Calculated properties

Ti₃Mn₂O₈ in C2/m, T = 300 K; r2SCAN+U; lattice thermal conductivity (k_L) 4.2 W/(m K); isotopically pure lattice thermal conductivity 4.2 W/(m K); lattice thermal conductivity including grain-boundary scattering (100 nm grains) 3.2 W/(m K); thermal diffusivity of the lattice 1.5 mm²/s; C_V 2.78 MJ/(m³ K); heat-capacity-weighted mean anharmonic linewidth relative to frequency (%) 4.7
Ba₂Si₃O₈ in P2₁, T = 600 K; r²SCAN; a-axis lattice thermal conductivity 1.0 W/(m K); lattice thermal conductivity along the b axis 1.6 W/(m K); LTC along the c-axis 0.96 W/(m K)
AgY₅Se₈ in F-43m, T = 300 K; r2SCAN+rVV10; lattice thermal conductivity (k_L) 1.7 W/(m K); isotopically pure lattice thermal conductivity 1.7 W/(m K); lattice thermal conductivity including grain-boundary scattering (100 nm grains) 1.1 W/(m K); thermal diffusivity of the lattice 1.2 mm²/s; C_V 1.37 MJ/(m³ K); heat-capacity-weighted mean anharmonic linewidth relative to frequency (%) 2.3
Bi₂YbO₄Cl in P4/mmm, T = 600 K; r²SCAN; a-axis lattice thermal conductivity 4.8 W/(m K); lattice thermal conductivity along the b axis 4.8 W/(m K); LTC along the c-axis 0.73 W/(m K)
Sr3CoON2 in P4/mmm, at 300 K; r²SCAN; lattice thermal conductivity (k_L) 5.5 W/(m K); isotopically pure lattice thermal conductivity 5.6 W/(m K); lattice thermal conductivity including grain-boundary scattering (100 nm grains) 4.0 W/(m K); thermal diffusivity of the lattice 2.8 mm²/s; C_V 1.99 MJ/(m³ K); heat-capacity-weighted mean anharmonic linewidth relative to frequency (%) 3.1
chalcopyrite BeGeP₂, T = 600 K; r²SCAN; lattice thermal conductivity (k_L) 31 W/(m K); isotopically pure lattice thermal conductivity 34 W/(m K); lattice thermal conductivity including grain-boundary scattering (100 nm grains) 11 W/(m K); thermal diffusivity of the lattice 14 mm²/s; C_V 2.22 MJ/(m³ K); heat-capacity-weighted mean anharmonic linewidth relative to frequency (%) 0.61
GaN in P4₂/mnm, T = 600 K; r²SCAN; lattice thermal conductivity (k_L) 62 W/(m K); isotopically pure lattice thermal conductivity 64 W/(m K); lattice thermal conductivity including grain-boundary scattering (100 nm grains) 23 W/(m K); thermal diffusivity of the lattice 20 mm²/s; C_V 3.15 MJ/(m³ K); heat-capacity-weighted mean anharmonic linewidth relative to frequency (%) 1.3
MnMgBaTe₃ in Cmcm, T = 300 K; r2SCAN+rVV10; a-axis lattice thermal conductivity 1.6 W/(m K); lattice thermal conductivity along the b axis 1.0 W/(m K); LTC along the c-axis 0.72 W/(m K)